Formula & Symmetry & System & Theory & Remark & Defect formation energy [eV] \\
\hline
CaYSe2F & P4/nmm & neutral F vacancy, 30-atom cell, from the pure elements & SevenNet-0 (machine-learned potential) & - & 4.26 \\
CaMg6In4 & P-6m2 & neutral Mg vacancy (11-fold site), 33-atom cell, from the pure elements & PBEsol & doubtful: the cells may differ in a second way, such as a distortion that only some of them made, so their differences needn't come from the stated change & 0.85 \\
rhombohedral Ru$_{2}$BiScO$_{6}$ & R3, No. 146 & neutral interstitial O, 30-atom cell, chemical potentials of the pure elements & BEEF-vdW & doubtful: it includes the strain energy of another functional's geometry & -0.32 \\
CdHgZn2Se4 & P1 & neutral Hg vacancy, 32-atom cell, from the pure elements & PBEsol & - & 1.99 \\
orthorhombic Cs$_{2}$SeS$_{2}$ & Cmc2$_{1}$, No. 36 & neutral missing Cs atom (site 1 of 2), 40-atom cell, chemical potentials of the pure elements & mBEEF & doubtful: it includes the strain energy of another functional's geometry & 2.76 \\
monoclinic MoW$_{3}$Ta$_{3}$ & Cm, No. 8 & neutral missing Mo atom, 28-atom cell, chemical potentials of the pure elements & BEEF-vdW & doubtful: it includes the strain energy of another functional's geometry & 3.85 \\
Hf4ZrSSe9 & P3m1 & neutral H interstitial, 45-atom cell, from the pure elements & rVV10 & - & 1.13 \\
trigonal ordered Sn$_{0.0625}$Ge$_{0.75}$Si$_{0.1875}$ & P3m1, No. 156 & neutral antisite Sn on the Ge sublattice (site 3 of 12), 64-atom cell, chemical potentials of the pure elements & HSE06 & doubtful: it includes the strain energy of another functional's geometry & 0.30 \\
hexagonal SnIn$_{2}$Ni$_{6}$Sb & P$\bar{6}$m2, No. 187 & neutral antisite Sb on the In sublattice, 30-atom cell, chemical potentials of the pure elements & LDA & doubtful: it includes the strain energy of another functional's geometry & -0.42 \\
trigonal InSc$_{2}$Y$_{3}$N$_{6}$ & P$\bar{3}$m1, No. 164 & neutral missing N atom (next to 3 Sc and 3 Y), 48-atom cell, chemical potentials of the pure elements & OFR2 & doubtful: it includes the strain energy of another functional's geometry & 3.74 \\
tetragonal Al$_{4}$Au$_{3}$MgSr$_{2}$ & P$\bar{4}$m2, No. 115 & neutral antisite Mg on the Au sublattice (4-fold site), 30-atom cell, chemical potentials of the pure elements & r²SCAN & - & 1.22 \\
monoclinic AgMgSe$_{2}$O$_{6}$ & C2/m, No. 12 & neutral interstitial O, 30-atom cell, chemical potentials of the pure elements & LDA & - & -0.33 \\